Calculated properties

| formula | case | method | remark | log10 of the uptake rate ratio of W(110) to Si3N4 at 150 °C | log10 of the uptake rate ratio of W(110) to Si3N4 at 250 °C | log10 of the uptake rate ratio of W(110) to Si3N4 at 350 °C |
|---|---|---|---|---|---|---|
| bare W(110) versus amorphous Si3N4 with 4.3 NH2 and 4.3 NH per nm² | initial uptake of tetrakis(dimethylamido)hafnium after the inhibitor C6H6 (100 Pa; a full layer wherever it stays), precursor at 10 Pa | transition-state theory on optB88-vdW//r²SCAN+rVV10 (no better than guessing on published processes) | r2SCAN+rVV10 missed its lab check on sticking probabilities; first steps on ideal surfaces, not a film's selectivity; one patch of a glass that a learned potential made; the slab has a lower form; this approach missed its lab check on selectivity; uptake on W(110) is rough | -14.9 | -12.4 | -10.4 |